r²SCAN+D3(BJ) predicts that the cubic sodium hydride (001) surface in Fm-3m (11.9 Å thick film) has an electron affinity of 0.58 eV.
r²SCAN predicts that the orthorhombic V5Ru6Zn (010) surface in Cmmm (18.9 Å thick film) has a work function of 4.87 eV.
PBEsol+DMFT predicts that tetragonal Fe9Se4S4 in I4/mmm has a largest lasting moment of a d shell in the paramagnet of 1.355 μB, a largest instantaneous moment of a d shell of 2.134 μB and a mass enhancement of the quasiparticles of 3.081.
GGA-PBEsol predicts that tetragonal LaZn3Si in I4mm has a formation energy of -0.48 eV per atom.
HSE predicts that Ga substituting for Co (site 1 of 2) in tetragonal RuCo2CuAl4 in P4/mmm (1/8 substitution) has a density of states within about 0.4 eV of the Fermi level of 0.260 states/eV per atom.
LDA gives neutral O at an interstitial site in trigonal In6NP5 in P3m1 (relative to the pure elements, supercell of 36 atoms) a formation energy of -1.39 eV.
r²SCAN predicts that the orthorhombic MnCr2TaO8 (100) surface in Cmmm (9.5 Å thick film) (remark: not the ground state) has a density of states within about 0.2 eV of the Fermi level of 0.260 states/eV per atom, a spin polarisation near the Fermi level of 100 % and a largest spin moment on one atom of 3.455 μB.
MACE-MPA-0 (machine-learned potential) gives CuNiO2 in I4122 an energy of mixing from CuO and NiO in the P42/mmc structure of -34.49 meV/atom.
r²SCAN gives Zn8CS7 in Cm (close pair) an interaction energy of the pair (negative for attraction) of -0.170 eV.
HSE12 gives trigonal AgMnSe2 in P-3m1 a largest spin moment on one atom of 4.420 μB.
HSE predicts that the tetragonal ScAsS (100) surface in P4/nmm (10.9 Å thick film) has a calculated band gap of 0.93 eV.
HSE06+D3 predicts that monoclinic Be3Se2S in C2/m has a density of 3.419 g/cm³, a mean distance to the nearest neighbour of 2.125 Å, a lattice constant a of 6.163 Å, a lattice constant b of 10.67 Å, a lattice constant c of 6.410 Å and a β of the conventional cell of 90.68 °.
r²SCAN predicts that the tetragonal CaPtPdGa2 (100) surface in P4/nmm (6.1 Å thick film) has a mean distance to the nearest neighbour of 2.598 Å, a distance between the film's outermost nuclei of 4.526 Å and a shortest distance between two atoms of 2.456 Å.
HSE gives monoclinic Mg2Cd3S2Se3 in Cm a calculated smallest direct gap of 2.152 eV.
MACE-MPA-0 (machine-learned potential) predicts that the (010) surface of SrCaAuAl in Amm2 (4.4 Å film) has a surface energy of 0.49 J/m².
HSE predicts that a substitutional Sr atom in rhombohedral bismuth in R-3m (1/32 substitution) (remark: doubtful) has a substitution energy of -0.96 eV.